When Co3Al2Si (P-3m1, no. 164) is calculated with PBE, the mean atomic volume is 11.3 Å^3/atom.